compound; symmetry; case; functional; result
tetragonal Mg3Cd3Zn2O8; P4mm, No. 99; -; PBEsol; min. optical phonon freq. at Γ (imag. as negative) 50.85 cm-1
tetragonal AgCu2SbTe4; I-42m, No. 121; pressure: 6 GPa; PET-OMat-S (machine-learned potential); min. optical phonon freq. at Γ (imag. as negative) 14.53 cm-1
monoclinic SnGeSeTe; P2_1/m, No. 11; +1% [010] uniaxial strain; r²SCAN+rVV10; min. optical phonon freq. at Γ (imag. as negative) 28.46 cm-1
trigonal MgHgS2; P3m1, No. 156; +2.25% [1-100] uniaxial strain; PBEsol; min. optical phonon freq. at Γ (imag. as negative) 23.14 cm-1
cubic RuCo2Ga; Fm-3m, No. 225; lattice fixed to that of FeCo2Ga; HSE06; min. optical phonon freq. at Γ (imag. as negative) 120.5 cm-1
rhombohedral NaZr2PTe2; R-3m, No. 166; -; MACE-MPA-0 (machine-learned potential); min. optical phonon freq. at Γ (imag. as negative) 73.17 cm-1
monoclinic Pb2Sn2HgS5; Cm, No. 8; +1.5% (010) biaxial strain; HSE06; min. optical phonon freq. at Γ (imag. as negative) 22.78 cm-1
monoclinic KSeO2F; P2_1/m, No. 11; -; PBEsol; min. optical phonon freq. at Γ (imag. as negative) 45.79 cm-1
tetragonal Zr2Ag3; P4/nmm, No. 129; +2% (100) biaxial strain; PBEsol; min. optical phonon freq. at Γ (imag. as negative) 54.73 cm-1
Au2Pt; Immm; -; MACE-MPA-0 (machine-learned potential); min. optical phonon freq. at Γ (imag. as negative) 71.66 cm-1
orthorhombic CdZnSeTe; I2_12_12_1, No. 24; pressure: 6 GPa; PBEsol; min. optical phonon freq. at Γ (imag. as negative) 25.49 cm-1
rhombohedral Hf2GaAl3; R-3m, No. 166; -; PBEsol; "min. optical phonon freq. at Γ (imag. as negative) 103.8 cm-1; basal-plane resistivity due to electron-phonon scattering at room temperature 32.84 uOhm cm; c-axis electron-phonon resistivity at room temperature 26.74 uOhm cm; electron-phonon interaction constant lambda 0.141; electron mean free path at room temperature 13.74 nm"
ilmenite-type ZnMnO3; -; -; SevenNet-0 (machine-learned potential); min. optical phonon freq. at Γ (imag. as negative) 108.3 cm-1
tetragonal Pd2AgZn; P4/mmm, No. 123; -; HSE03; min. optical phonon freq. at Γ (imag. as negative) 108.2 cm-1
tetragonal Hf3Te2; I4/mmm, No. 139; -; HSE06+D3(BJ); min. optical phonon freq. at Γ (imag. as negative) 70.66 cm-1
orthorhombic WIn2SbO8; Cmmm, No. 65; -; SevenNet-0 (machine-learned potential); min. optical phonon freq. at Γ (imag. as negative) 103.0 cm-1
Cs4AuCuAs2; C2/m; -; r2SCAN; min. optical phonon freq. at Γ (imag. as negative) 34.07 cm-1
trigonal SrIn2H2; P-3m1, No. 164; -; HSEsol; min. optical phonon freq. at Γ (imag. as negative) 84.40 cm-1
tetragonal InAl3P4; P-4m2, No. 115; pressure: 0.5 GPa; PBEsol; "min. optical phonon freq. at Γ (imag. as negative) 73.13 cm-1; direction-averaged lattice contribution to the thermal conductivity at room temperature 28.34 W/m-K; lattice thermal conductivity perpendicular to the c axis at room temperature 33.87 W/m-K; lattice thermal conductivity parallel to c (300 K) 17.27 W/m-K; direction-averaged lattice contribution to the thermal conductivity at room temperature with every element isotopically pure 28.38 W/m-K"
Hf3SSeTe4; P3m1; -; r²SCAN+rVV10; min. optical phonon freq. at Γ (imag. as negative) 16.64 cm-1
monoclinic BiSI; C2/m, No. 12; -; MACE-MPA-0+D3(BJ) (machine-learned potential); min. optical phonon freq. at Γ (imag. as negative) 40.18 cm-1
monoclinic KRbIn2As2O; Cm, No. 8; under +0.75% shear between [010] and [100]; PBEsol; min. optical phonon freq. at Γ (imag. as negative) 64.92 cm-1
hexagonal MoAs2; P6_3/mmc, No. 194; lattice fixed to that of CrAs2; HSE12s; min. optical phonon freq. at Γ (imag. as negative) 50.67 cm-1
trigonal CsK2I3; P-3m1, No. 164; -; PBEsol0; min. optical phonon freq. at Γ (imag. as negative) 38.16 cm-1